Co2AlGe2 (space group P-3m1, trigonal) was studied in PET-OMat-S (machine-learned potential), where its shear modulus (Hill average) equals 65.81 GPa, its Young's modulus (Hill average) equals 170.8 GPa, its elastic constant C11 equals 212.3 GPa, its elastic constant C12 equals 84.50 GPa, its elastic constant C13 equals 93.19 GPa and its elastic constant C33 equals 326.8 GPa. Rb2LaBiS4 (space group P2/m, monoclinic) was studied in CAM-B3LYP, where its shear modulus (Hill average) equals 24.24 GPa, its Young's modulus (Hill average) equals 60.67 GPa, its highest zone-centre vibration of the computed cell equals 264.0 cm⁻¹, its Poisson's ratio (Hill average) equals 0.252, its longitudinal speed of sound in a polycrystal equals 4.054 km/s and its transverse speed of sound in a polycrystal equals 2.336 km/s.